First-principles data

Ge(100)-2×1 surface saturated with H–Ge–Ge–OH dimers, all oriented the same way within a row, O atom (in HO4Ru; bonded to Ru) of reacted RuO4 (turned into HO4Ru (with H from the slab, on Ge)), coverage 0.78 per nm² by r2SCAN ΔSCF on r2SCAN+rVV10 geometries (remark: not checked against measurements; other products may be lower) -> initial-state contribution to the O 1s core-level shift relative to O bonded to Ru in gas-phase RuO₄ -1.86 eV
hexagonal ZrB₂ (zirconium boride) (P6/mmm), Re dopant on a Zr site (ReZr) by r2SCAN (remark: not checked against measurements; may not be converged with the cell's size) -> Re impurity formation energy, referenced to bulk Re and bulk Zr 4.12 eV
V_O near the interface of orthorhombic HfO₂ with its (100) face on amorphous Al₂O₃, 4.6 Å into the orthorhombic HfO2 from interface 2, at a site bonded to 3 Hf by HSE06 (remark: one site in one model; this method missed its lab check) -> vertical trap level above EV of orthorhombic HfO₂ for charge +1 to 0 5.11 eV, E(q = 0, geometry of q = +1) − E(q = 0, relaxed geometry) 1.01 eV, vertical trap level above EV of orthorhombic HfO₂ for charge 0 to +1 3.02 eV, E(q = +1, geometry of q = 0) − E(q = +1, relaxed geometry) 1.09 eV, ΔQ (+1/0) 3.9 amu^½ Å
cubic yttrium(III) oxide (Ia3̄), Zr dopant on an Y site next to a Ge dopant on an Y site (ZrY–GeY), charge 0, on the Y site with 6 O at 2.28 Å and the Y site with 6 O at 2.25 to 2.33 Å, atom: Ge with 3 O at 2.00 to 2.06 Å, part of the defect by PBEsol ΔSCF on r2SCAN geometries (remark: such values missed their lab check) -> Ge 2p BE shift referenced to the germanium-on-yttrium defect with charge +1 -1.42 eV
H₂* → 2 H* on Si-terminated CoSi₂(111) at 9.9 Cl nm⁻² precoverage, 1.12 nm² cell by rev-vdW-DF2 (remark: the layer has a lower arrangement that the search missed; the barrier may be too high, as the path starts above the reactants' lowest state; the surface itself rearranges; counts from the reactant's rearranged layer; the top may be too high, as its layer is in a higher form than the reactant's; may include a further rebuilding of the surface; DFT didn't follow the whole path) -> H···H distance in the TS, breaking bond 0.76 angstrom, abs(ν_imag) at the TS, rigid slab 254 cm^-1, transition-state net Bader charge of the adsorbate 0.00 e, ΔE_ZPE‡ for the forward reaction 0.03 eV
intermediate in the formation of Mo(CH₂CHCH₂)₃Cl and CH₃CHCH₂ from Mo(CH₂CHCH₂)₄ and HCl by vapor-phase protonolysis, singlet, whose only reacting bonds are the old Mo-C and the new H-C by r2SCAN-D4//ωB97X-D3(BJ) (remark: not checked against measurements) -> enthalpy relative to the separated reactants at 298 K 53.0 kJ mol⁻¹
charge-compensated Ho-doped tetragonal HfO₂ (P42/nmc) with Ho on 18.8% of cation sites and vacancies on 4.69% of O sites, stress-free, one quasi-random Hf26Ho6O61 cell by PBEsol (remark: the same calculation in r2SCAN+rVV10 missed its lab check; the tetragonal cell is distorted, and is tetragonal only on average; linear only in small fields; nearer to cubic than to tetragonal) -> direction-averaged clamped-strain static permittivity 31.2, ε_min^S (static, smallest principal value) 26.6, intermediate principal static κ at fixed strain 28.5, highest principal static k value at fixed strain 38.4
wurtzite aluminium nitride, N-site vacancy next to a Ca dopant on an Al site (VN–CaAl), charge -1, spin 1/2, about C1 symmetry by HSE06 -> total aluminum spin population 0.61 electrons, total calcium spin population 0.14 electrons, total nitrogen spin population 0.25 electrons